Calculated properties

compound	symmetry	system	functional	work function [eV]	observed
fluorite-type CoSi2	Fm-3m	(331) surface, no spin	DFT (PBEsol)	4.94	CoSi2 (Fm-3m): work function 4.55 eV (polycrystal)
Pd2CuB	Cmcm	(010) surface	r2SCAN meta-GGA	5.38	-
Cr2RhO6	P42/mnm, No. 136	(211) surface plane	r2SCAN meta-GGA	6.12	-
ScNb2Os4Al	P4/mmm, No. 123	(201) surface plane	r2SCAN meta-GGA	4.00	-
Ta3Ir4Al2Sb3	Fmm2, No. 42	(100) surface plane	r2SCAN+rVV10	4.62	-
TiV2C2	R-3m, No. 166	(01-15) surface plane	r2SCAN meta-GGA	4.43	-
AgCoTe4	P21/c	(010) surface	r2SCAN+rVV10	4.93	-
Zr5AgIn2	I4/mcm, No. 140	(001) surface plane	r2SCAN meta-GGA	3.70	-
MgCuGa2	Cmcm	(041) surface	r2SCAN meta-GGA	4.03	-
TiRu4AlSi2	P4/mmm	(112) surface	r2SCAN meta-GGA	4.63	-
Sc2Zr3Si3	P63/mcm	(10-11) surface	r2SCAN meta-GGA	3.26	-
La12RuIr6	R-3, No. 148	(21-31) surface plane	r2SCAN meta-GGA	2.49	-
CuAl	Pm-3m	(211) surface	r2SCAN meta-GGA	4.56	-
Ba5Ge3	P4/ncc, No. 130	(001) surface plane	DFT (PBEsol)	3.00	-
NiAs-type PtSn	P63/mmc, No. 194	(11-20) surface plane	r2SCAN meta-GGA	4.64	-
Mo2Ge2C	P63/mmc, No. 194	(0001) surface plane	r2SCAN meta-GGA	5.66	-
Ti2Al4C5	R-3m, No. 166	(0001) surface plane	r2SCAN meta-GGA	3.88	-
MnFe6Si	Pm-3, No. 200	(111) surface plane	r2SCAN meta-GGA	3.81	-
Na2Nb3O6	P63/mcm	(0001) surface	r2SCAN meta-GGA	1.27	-
Co2ZnGa4Ge	P-1, No. 2	(111) surface plane, NM calculation	r2SCAN+rVV10	4.36	-
Ta3B2	P4/mbm, No. 127	(210) surface plane	r2SCAN meta-GGA	4.48	-
ordered K0.5Li0.5NbO2	P63/mmc, No. 194	(0001) surface plane	r2SCAN meta-GGA	2.58	-
Ti3TaO3N	P-62m, No. 189	(20-21) surface plane	r2SCAN meta-GGA	3.62	-
AcRhSi3	C2/m	(10-6) surface	r2SCAN meta-GGA	3.68	-
PtZn3	I4/mmm, No. 139	(112) surface plane	r2SCAN meta-GGA	4.74	-
TiAl2Ge	P42/mmc, No. 131	(111) surface plane	r2SCAN meta-GGA	4.17	-
Li4BaZn	Pmma, No. 51	(100) surface plane	r2SCAN meta-GGA	2.23	-
SrScZr2N4	R-3m, No. 166	(0001) surface plane	r2SCAN meta-GGA	3.21	-
Ta9N4	R-3m, No. 166	(01-12) surface plane	r2SCAN meta-GGA	3.81	-
ScZr4Co2Ni3Sn5	C2, No. 5	(001) surface plane	r2SCAN meta-GGA	3.91	-
Sr2Ga3Ge	Fmmm, No. 69	(110) surface plane	r2SCAN meta-GGA	3.53	-
NbMnCo	Imma, No. 74	(013) surface plane	r2SCAN meta-GGA	4.13	-